Crystal & System & Theory & Remark & Effective coordination number averaged over Ba sites & ⟨d$_{bond}$⟩ of Ba [Å] & Mean Ba Bader charge [e] & Shortest Ba–vacancy distance d(Ba–V_O) [Å] & Average bond vector change in regions remote from the dopants [Å] \\
\hline
substrate-free Hf$_{0.5}$Zr$_{0.5}$O$_{2}$ film 6 cation layers thick, cut parallel to the (-111) plane of the monoclinic P21/c crystal & Hf and Zr in alternate planes, bare, doped with 1 Ba for Hf and 1 O vacancy per 44 Å² cell, dopants in the middle layers & r²SCAN+rVV10 & not checked against measurements & 6.8 & 2.591 & 1.55 & 1.39 & 0.03 \\